Computed values

According to r2SCAN+rVV10, monoclinic Na$_{3}$AgNp$_{2}$Te$_{6}$ [C2/m] has a hole eff. mass (2° from [101]) of 2.3 m_e, a hole eff. mass (3° from [10−1]) of 5.5 m_e and a hole eff. mass (b direction) of 5.8 m_e.
According to DFT-HSE06, triclinic C$_{13}$H$_{14}$Cl$_{2}$SiZr [P-1] has a theoretical electronic band gap of 3.7 eV.
At the DFT-r2SCAN level, cubic Mg$_{3}$AuIn [Pm-3m] shows a cell volume per atom of 21 Å³ per atom.
At the DFT-r2SCAN level, monoclinic IrPt$_{2}$Ge$_{4}$ [C2/m] shows a number of 4p electrons per germanium atom in filled states of 2.6 and a normalized first moment of the occupied Ge 4p projected density of states about E$_{F}$ of -4.04 eV.
At the DFT-r2SCAN level, orthorhombic Ca$_{2}$MnB$_{10}$ [Pbam] shows an average atomic basin volume of calcium from Bader analysis of 12.4 Å3, an average atomic basin volume of manganese from Bader analysis of 11.3 Å3 and an average atomic basin volume of boron from Bader analysis of 9.8 Å3.
According to DFT-r2SCAN, tetragonal La$_{5}$Ni$_{2}$Ga [I4/mcm] has a R(450 nm) of 61 %, a R(550 nm) of 63 %, a R(633 nm) of 63 % and a R(650 nm) of 64 %.
According to DFT-r2SCAN, orthorhombic Mg$_{5}$GaAl$_{2}$ [Cmcm] has a Mg–Ga nearest-neighbor distance of 2.79 Å, a Ga–Al nearest-neighbor distance of 2.80 Å and a Mg–Al nearest-neighbor distance of 2.98 Å.
According to DFT-r2SCAN, orthorhombic Hf$_{2}$RhPt [Cmcm] has a real part of the relative permittivity at 633 nm of 2.3 and an imaginary part of the dielectric constant at a wavelength of 633 nm of 20.
According to DFT-r2SCAN, La3In2Al4 [C2/m] has a La 5d partial density of states at the Fermi level per eV per La atom of 0.91, a La 4f partial density of states at the Fermi level per eV per La atom of 0.056, an In 5s partial density of states at the Fermi level per eV per In atom of 0.011, an In 5p partial density of states at the Fermi level per eV per In atom of 0.20 and an Al 3p partial density of states at the Fermi level per eV per Al atom of 0.25.
At the DFT-r2SCAN level, tetragonal Ti$_{5}$GaSn$_{2}$ [I4/mcm] shows a maximum spin moment within an atomic sphere of 0.55 μ_B and an energy of the lowest competing magnetic order relative to the lowest altermagnetic order of -8.5 meV per magnetic atom.
At the DFT-r2SCAN level, orthorhombic K$_{3}$LiP$_{2}$O$_{7}$ [C222$_{1}$] shows an incompressibility of 44 GPa.
According to r2SCAN+rVV10, monoclinic Y$_{4}$SbAs$_{2}$Te [P2/m] has a normalized first moment of the occupied As 4s projected density of states about E$_{F}$ of -11.25 eV, a number of 4p electrons per arsenic atom in filled states of 4.0, a normalized first moment of the occupied As 4p projected density of states about E$_{F}$ of -3.17 eV, a number of 5s electrons per tellurium atom in filled states of 1.6, a normalized first moment of the occupied Te 5s projected density of states about E$_{F}$ of -12.49 eV and a number of 5p electrons per tellurium atom in filled states of 4.5.
At the r2SCAN+rVV10 level, 2H-MoS$_{2}$ [P6$_{3}$/mmc] shows a stiffness coefficient c$_{11}$ of 230 GPa, a stiffness coefficient c$_{12}$ of 62.9 GPa, a stiffness coefficient c$_{13}$ of 14.2 GPa, a stiffness coefficient c$_{33}$ of 38.5 GPa and a stiffness coefficient c$_{44}$ of 9.7 GPa. As measured, it has a C11 of 238 GPa, a C13 of 23 GPa, a C33 of 52 GPa and a C44 of 18.9 GPa.
According to r2SCAN+rVV10, hexagonal Ti$_{3}$Te$_{4}$ [P6$_{3}$/m] has an average Ti Bader charge of 1.35 e and an average Te Bader charge of -1.01 e.
At the DFT-r2SCAN level, trigonal EuBe$_{2}$P$_{2}$ [P-3m1] shows an imaginary part of the interband dielectric function at 0.5 eV of 15, an imaginary part of the interband dielectric function at 0.75 eV of 9.0, an imaginary part of the interband dielectric function at 1 eV of 5.2, an imaginary part of the interband dielectric function at 1.25 eV of 3.4, an imaginary part of the interband dielectric function at 1.5 eV of 2.7 and an imaginary part of the interband dielectric function at 2 eV of 2.6.
According to r2SCAN+rVV10, monoclinic CH$_{3}$O$_{3}$PSn [P2$_{1}$/c] has a modulus of elasticity in shear of 11.9 GPa, a Young's modulus of 29.3 GPa, a Poisson coefficient of 0.23, a D$_{calc}$ of 3.19 g cm⁻³, a K of 16.6 GPa and a Ranganathan–Ostoja-Starzewski anisotropy index of 1.6.